Simulation summary

Crystal & Space group & System & Method & Remark & Result \\
\hline
MgZnO$_{2}$, Pmc2₁ phase, with 12.5% of Mg replaced by Nb (2.6 × 10^21 cm^-3) & - & ordered alloy, neutral dopants in a periodic supercell, undoped r2SCAN lattice parameters, without SOC & DFT-r2SCAN & not checked against measurements & Nb-projected weight of the conduction-band edge 3.0 %; minority-spin CBM minus majority-spin CBM 0.089 eV \\
(Ca, Ti) co-doped layered hexagonal Al$_{0.67}$Sc$_{0.33}$N with 2.08% Ca and 2.08% Ti on the cation sites, layers held flat & - & no applied stress, one SQS realization with cell contents Al$_{30}$Sc$_{16}$TiCaN$_{48}$ & r2SCAN+rVV10 & the same calculation in HSE06 missed its lab check & computed band gap (counting any defect levels) 1.8 eV \\
amorphous Ga2O3 & - & O atom (bonded to 3 Ga; 3.50 Å from the defect) at an O vacancy (charge +2; the missing O was bonded to 3 Ga; nearest metals Ga at 1.8 Å, Ga at 2.5 Å, Ga at 2.5 Å, Ga at 2.5 Å and Ga at 3.1 Å) & DFT-r2SCAN & such values missed their lab check; a learned potential made the glass; includes a lasting rearrangement of the glass & ¹⁷O quadrupole coupling constant (C_Q) 4.12 MHz; EFG asymmetry parameter η 0.51 \\
reaction Ir(MeCp)(chd)* → Ir(MeCp)* + chd* on Ir(211) precovered with 7.7 NH per nm² & - & 1.82 nm² cell, chd: 1,3-cyclohexadiene & harmonic transition-state theory on optB88-vdW//rev-vdW-DF2 & the same calculation in rev-vdW-DF2 missed its lab check on clean surfaces' barriers; an adsorbate's ring lies on the surface, and has nearly left its metal; the barrier may be far too high, as the path may not begin at the reactant's lowest pose; a lower path may have been missed; DFT didn't follow the whole path; may be too fast, as any rise to the separated fragments isn't counted & log10(k$_{f}$/s⁻¹) at 200 °C -5.0; log10(k$_{f}$/s⁻¹) at 300 °C -1.6; log10(k$_{f}$/s⁻¹) at 400 °C 0.8 \\
Al(CH$_{3}$)$_{2}$ on iPr-amd-precovered Al/Ni-terminated NiAl(110) (1.2 iPr-amd/nm²) & - & 1.64 nm² cell, iPr-amd: N,N'-diisopropylacetamidinate & r2SCAN+rVV10//rev-vdW-DF2 & the same calculation in rev-vdW-DF2 missed its lab check on clean surfaces & formation energy, ΔE$_{form}$, using solid Al, CH$_{4}$ gas and H$_{2}$ gas as references 0.27 eV \\
ZrO$_{2}$:Al (monoclinic P21/c, Al = 6.25% of cations, compensating V_O = 1.56% of O sites, adjacent cation planes ⊥ polar-phase b filled sequentially with Al) & - & fully relaxed Zr$_{30}$Al$_{2}$O$_{63}$ supercell & HSE06 on r2SCAN+rVV10 geometries & not checked against measurements & computed band gap (counting any defect levels) 5.2 eV \\
slab model of the antipolar orthorhombic Pbca ZrO$_{2}$ (100) surface (free-standing, 6 cation layers) & - & indexed with a = 10.1 Å, b = 5.3 Å, c = 5.1 Å, coverage of 4 H$_{2}$O per 27 Å² on each surface & r2SCAN+rVV10 & this method missed its lab check; the bare film is only metastable & energy of adsorption on the initially bare film, per H$_{2}$O (negative when energetically favoured) -1.298 eV \\
reaction IrCl₃* → IrCl₂* + Cl* on Si-terminated IrSi(011) (axes b < a < c) precovered with 19.1 Ir per nm² & - & periodic surface cell of 1.57 square nanometres & harmonic transition-state theory on optB88-vdW//rev-vdW-DF2 & the same calculation in rev-vdW-DF2 missed its lab check on clean surfaces' barriers; the surface itself rearranges; an adsorbed state may be short-lived; it may split as it lands; may be too fast, as any rise to the separated fragments isn't counted & log10(k$_{f}$/s⁻¹) at 200 °C 11.1; log10(k$_{f}$/s⁻¹) at 300 °C 11.4; log10(k$_{f}$/s⁻¹) at 400 °C 11.5 \\
wurtzite ZnO & P63mc & Pd on Zn's site, charge +2, spin 1, about C3v symmetry & PBEsol on HSE06 geometries & - & combined contribution of all oxygen atoms to the net spin magnetisation 1.04 electrons; combined contribution of all palladium atoms to the net spin magnetisation 0.81 electrons; combined contribution of all zinc atoms to the net spin magnetisation 0.14 electrons \\
ferroelectric orthorhombic HfO$_{2}$ & - & Ti$_{Hf}$–N$_{O}$ center, S = 1/2 center of charge 0 and roughly C1 symmetry, on the O site coordinated by 3 Hf at 2.10 Å on average & PBEsol on HSE06 geometries & this charge is never the stable one; the electron may be partly the host's own & combined contribution of all hafnium atoms to the net spin magnetisation 0.00 electrons; combined contribution of all nitrogen atoms to the net spin magnetisation 0.74 electrons; combined contribution of all oxygen atoms to the net spin magnetisation 0.27 electrons; combined contribution of all titanium atoms to the net spin magnetisation -0.01 electrons \\
α-Al$_{2}$O$_{3}$ & - & Zr$_{Al}$–Hf$_{Al}$ center, charge 0, atom: O with 2 Al at 1.83 to 1.84 Å, 1 Hf at 2.15 Å and 1 Zr at 2.19 Å, 2.1 Å from the defect & HSE06 ΔSCF on r2SCAN geometries & such values missed their lab check & binding-energy shift of the O 1s photoemission peak from its position in the defect-free material -0.36 eV \\
amorphous SiO2 with 4.1 OH per nm² & - & etch step (*O)2SiF2 + Cl2(g) → (*O)SiClF2 + *OCl (Cl2 breaking the Si-O back bond; once the site has reacted with 1 HF), at the Si that starts bonded to F at 1.57, F at 1.58, O at 1.60 and O at 1.61 Å, whose 1.60 Å bond breaks, 1.45 nm² cell & r2SCAN+rVV10 & one patch of a glass that a learned potential made; one site of one small amorphous model; the surface is metastable, as it has a lower form & final-state length of the newly formed Si–Cl bond 2.02 Å; final-state length of the newly formed O–Cl bond 1.69 Å \\
amorphous gallium zinc oxide with an atomic Ga:Zn ratio of 1:2 & - & Ga atom (neighbours O at 1.82, 1.84 and 1.88 Å; nearest metal Zn at 3.02 Å; 1.88 Å from the defect) with the most spin in its sphere at an O vacancy holding one H (charge 0; as H on metal; the missing O was bonded to 1 Ga and 2 Zn; nearest metals Zn at 1.7 Å, Ga at 1.9 Å, Zn at 2.3 Å, Zn at 3.2 Å and Zn at 3.4 Å) & LAK on r2SCAN geometries & not checked against measurements; a learned potential made the glass; it may ionize in a larger cell; the isotropic part lacks core polarization; this form is never the stable one in HSE06 & isotropic hyperfine coupling a$_{iso}$ of gallium-69 2094 MHz; gallium-69 principal hyperfine value of least magnitude 2019 MHz; principal value of A(⁶⁹Ga) with the second-largest magnitude 2020 MHz; gallium-69 principal hyperfine parameter A of largest magnitude 2244 MHz \\
a Si dangling bond (backed by three O) with added F near the interface of SiO2 on Si(001) under 1.5% biaxial tension & - & 3.6 Å into the amorphous SiO2 from interface 2 & DFT-r2SCAN & one site in one model; shallow levels aren't counted; a lower structure may be missing & equilibrium charge state for any Fermi level position in the Si gap 0.00 e \\
homogeneous gas-phase addition reaction Mo((CH$_{3}$)$_{3}$CN)2(N(CH$_{3}$)$_{2}$)2 + N$_{2}$H$_{4}$ → Mo((CH$_{3}$)$_{3}$CNH)((CH$_{3}$)$_{3}$CN)(N(CH$_{3}$)$_{2}$)2(NH$_{2}$NH) & - & - & ωB97X-D3(BJ) & - & Mo Hirshfeld charge (product) 0.81 e \\
non-crystalline In–Ga–Zn oxide with [In]:[Ga]:[Zn] = 1:1:4 & - & O atom (bonded to 1 In, 1 Ga and 2 Zn; 2.95 Å from the defect) at an O vacancy holding two H (charge 0; as two H on metals; the missing O was bonded to 1 In, 1 Ga and 2 Zn; nearest metals Ga at 1.8 Å, Zn at 2.1 Å, In at 2.4 Å, Zn at 2.6 Å and Ga at 3.3 Å) & DFT-r2SCAN & such values missed their lab check; a learned potential made the glass & ¹⁷O quadrupole coupling constant (C_Q) -2.60 MHz; EFG asymmetry parameter η 0.59 \\
MgO(100)-supported Zn_4 cluster (bare support) & - & lowest-energy structure found, unreacted with the surface & HSE06+D3(BJ)//r2SCAN+rVV10 & the same calculation in r2SCAN+rVV10 missed its lab check & average adatom–adatom binding energy per atom of the cluster, isolated-adatom reference (positive = attractive) 0.22 eV; cohesive energy per atom of the adsorbed cluster, including its bonding to the surface, vs. free atoms (positive = bound) 0.54 eV; ΔE of fission into supported clusters of size 2 and 2 0.74 eV \\
non-crystalline In–Ga–Zn oxide with [In]:[Ga]:[Zn] = 3:2:1 & - & Ga atom (bonded to 4 O; 3.76 Å from the defect) at an O vacancy with one H 2.0 Å away (charge -1; as H on metal; the missing O was bonded to 3 In and 1 Ga; the metals nearest to the vacant site are Ga at 1.8 Å, In at 1.8 Å, In at 2.2 Å, In at 2.4 Å and Ga at 3.8 Å) & DFT-r2SCAN & not checked against measurements; a learned potential made the glass; it may ionize in a larger cell; metals trap two of the electrons, and in HSE06 such forms are almost never as stable as charge +1; without the cell's charged background, about 0.2 eV higher per unit of positive charge; with the core hole its sign may differ & initial-state Ga 1s core-level shift (CLS) from the mean Ga binding energy in the defect-free film -0.02 eV; Ga 1s BE shift (initial state only, same atom, defective minus pristine) -0.15 eV \\
otherwise hydrogen-terminated Si(110) surface & - & band of the symmetric Ga-Cl stretch of Cl bonded to Ga (mixed with the Si-Ga stretch of Ga bonded to two Cl and Si; motion of the slab's own bonds; one mode per cell) at the reacting site after the step GaCl3(g) → GaCl2* + Cl* (at two bonded surface atoms (bare Si and bare Si)), 1.3 nm² supercell & rev-vdW-DF2 & not checked against measurements; the product may have lower forms; less sure, as it couples to atoms that were held & IR intensity per cell with the field normal to the surface 11 km/mol \\
4H-SiC & - & Rh$_{Si}$, 4H polytype, charge -1, spin 1, on the hexagonal site of Si, about Cs symmetry, nucleus: C with 3 Si at 1.83 to 1.84 Å and 1 Rh at 2.06 Å, 2.06 Å from the atom with the most spin & PBEsol on HSE06 geometries & the ground state is unsure & carbon-13 contact hyperfine coupling 7.41 MHz; ¹³C anisotropic hyperfine parameter b (A∥ = a + 2b) 7.16 MHz; N↑ − N↓ in the atom's Voronoi cell 0.188 electrons \\
a-Al$_{3}$O$_{3}$N & - & reaction Al-O + NH3 → Al-NH2 + H-O of one molecule with one Al-O bond, reaction at the bond whose TS lies lowest of those examined & rev-vdW-DF2 on r2SCAN+rVV10 geometries & barely checked against measurements; a learned potential made the glass; probably about 0.2 eV too low, to judge by coupled cluster on molecules; the search is unsure in glasses with a metal; the attacked bond doesn't fully break; a higher saddle may lie on the way; includes the molecule's move from another atom, where it may react more easily & activation barrier ΔE‡ referenced to the molecule's most stable precursor state at the bond 0.63 eV \\
(0001)-oriented AlN with three-quarters of a monolayer of fluorine atoms, referenced to the topmost aluminum layer & - & C atom (in CH3; bonded to 3 H, and to Al of the surface) of reacted InMe3 (split into C2H6In (on Al and F) and CH3 (on Al)), at a coverage of 1.00/nm² & r2SCAN ΔSCF on r2SCAN+rVV10 geometries & not checked against measurements; the slab has an unscreened polarization field; other products may be lower & chemical shift ΔE$_{b}$ of the C 1s core level relative to C with 3 H and one In as bonded neighbours in an isolated In(CH3)3 molecule -0.77 eV; initial-state part of the C 1s shift relative to C bonded to 3 H and In in gaseous InMe3 0.14 eV; final-state (screening) part of the C 1s shift relative to C bonded to 3 H and In in gaseous InMe3 -0.91 eV \\
unmodified (001) face of monoclinic-phase WO$_{3}$ & - & etch step *W + *OH + HBr(g) → *W-Br + H2O(g) (HBr turning OH into H2O; once the site has reacted with 1 HBr), surface unit cell of 1.08 nm² & rev-vdW-DF2//r2SCAN+rVV10 & not checked against measurements; other bonds change too & most favorable ΔE$_{r}$ among the sites examined, with reactants and products both at infinite separation 0.23 eV \\
AlP & F-43m & in tension along [100], other stresses relaxed & RPBE & past the first instability in r2SCAN & true stress in tension at 32.5% strain 28.8 GPa; true stress in tension at 35% strain 29.1 GPa; true stress in tension at 37.5% strain 28.8 GPa; true stress in tension at 40% strain 27.1 GPa \\
a single Sn adatom at a B step (with a triangular microfacet) of Pt(111) & - & - & transition-state theory on r2SCAN+rVV10 with PBEsol's prefactor & this method missed its lab check on barriers; the slab's magnetism may be an artefact & rate constant k(25 °C) per path for terrace hops 3e+08 s⁻¹; rate constant k(100 °C) per path for terrace hops 1.7e+09 s⁻¹; rate constant k(250 °C) per path for terrace hops 1.3e+10 s⁻¹; rate constant k(400 °C) per path for terrace hops 3.8e+10 s⁻¹ \\
Mo & Im-3m & B-N pair (interstitial B and interstitial N), 108-site supercell & RPBE on rescaled r2SCAN geometries & not checked against measurements; the interaction reaches far, so further shells and periodic images may matter; only an order of magnitude, with no vibrational entropy & equilibrium log₁₀[c$_{pair}$/(c$_{1}$ c$_{2}$)] in dilute solution at 100 °C (c$_{1}$ and c$_{2}$ for unpaired atoms, all concentrations per host atom) 5.8; equilibrium log₁₀[c$_{pair}$/(c$_{1}$ c$_{2}$)] in dilute solution at 400 °C (c$_{1}$ and c$_{2}$ for unpaired atoms, all concentrations per host atom) 3.5 \\
Ti$_{2}$CN & I4$_{1}$/amd, tetragonal & vacancy-mediated Mn diffusion, ordered alloy, substitutional on the Ti site, paired with a Ti vacancy & DFT-r2SCAN & - & Bader charge on Mn at the saddle point 1.17 e; magnetic moment of Mn at the transition state 2.68 μB; relaxation volume at the saddle point 3.9 Å^3; shortest Mn–N separation in the transition-state geometry 1.98 Å; shortest Mn–C separation in the transition-state geometry 2.02 Å; shortest Mn–Ti separation in the transition-state geometry 2.47 Å \\
the Σ13 (320)[001] symmetric tilt grain boundary in fcc Cu & - & pulled along its normal at 0 K with the lateral lattice held, 50-site bicrystal 3.6 Å across at its narrowest with boundaries 13 Å apart, 450 eV cutoff, strain counted from the clean bicrystal's length & DFT-r2SCAN & not fully relaxed & radius of the largest cavity at a strain of 18%, from its centre to the nearest nucleus 2.8 Å; largest lateral relative displacement of neighbouring atom pairs at 18% strain 1.7 Å \\
Rh(CH$_{2}$CHCH$_{2}$)(CO)$_{2}$* → Rh(CH$_{2}$CHCH)(CO)$_{2}$* + H* on Rh(111) precovered with 7.9 CO/nm² & - & 1.01 nm² surface supercell & rev-vdW-DF2 & this method missed its lab check on clean surfaces' barriers; the barrier may be too high, as the path starts above the reactants' lowest state; the layer rearranges into a higher form than its reference, and a lower one may exist & activation barrier relative to the adsorbed reactant 1.11 eV; transition-state energy referenced to the vapor-phase reactant -1.08 eV; ΔE$_{TS}$ relative to the clean surface (gas-phase reference for both) 1.50 eV \\
HfC & Fm$\bar{3}$m, cubic & F$_{i}$ diffusion, in its equilibrium configuration F kicks out a host C atom and occupies its site & PBEsol + harmonic transition-state theory on rescaled r2SCAN geometries and vibrations & not checked against measurements; most of the impurity would be trapped at vacancies, so a measured diffusivity would be lower; reaching this path from the most stable site may cost more & common logarithm of the diffusion constant in m² s⁻¹ at 100 °C -47.1; common logarithm of the diffusion constant in m² s⁻¹ at 400 °C -29.5; common logarithm of the diffusion constant in m² s⁻¹ at 800 °C -21.4; activation energy for diffusion from the Arrhenius slope at 400 °C 2.92 eV; log10 of the diffusion pre-exponential factor D$_{0}$ (m²/s) at 400 °C -7.7 \\
cyclo[C(CH$_{3}$)CH$_{2}$CH$_{2}$CH$_{2}$CH]* splitting into cyclo[C(CH$_{3}$)CH$_{2}$CH$_{2}$CHCH]* and H* on Si-terminated HfSi(210) (lattice axes b < c < a) & - & - & harmonic transition-state theory on r2SCAN+rVV10//rev-vdW-DF2 & the same calculation in rev-vdW-DF2 missed its lab check on barriers & log10(k$_{f}$/s⁻¹) at 200 °C 4.4; log10(k$_{f}$/s⁻¹) at 300 °C 5.9; log10(k$_{f}$/s⁻¹) at 400 °C 7.0; base-10 logarithm of the per-site reverse rate constant in s⁻¹ at 300 °C and unit coverages 9.4; log10 of the reactive sticking coefficient at 300 °C -2.8 \\
gaseous GeCl3(dmp) & - & name: trichloro(3-dimethylaminopropyl)germane & G0W0@ωB97X-D3(BJ)//ωB97X-D3(BJ) & - & electron binding energy of occupied level 1, numbered downward from the highest with degenerate levels taken together 9.3 eV; electron binding energy of occupied level 2, numbered downward from the highest with degenerate levels taken together 11.0 eV; electron binding energy of occupied level 3, numbered downward from the highest with degenerate levels taken together 11.6 eV; electron binding energy of occupied level 4, numbered downward from the highest with degenerate levels taken together 11.9 eV; electron binding energy of occupied level 5, numbered downward from the highest with degenerate levels taken together 12.6 eV; electron binding energy of occupied level 6, numbered downward from the highest with degenerate levels taken together 13.0 eV \\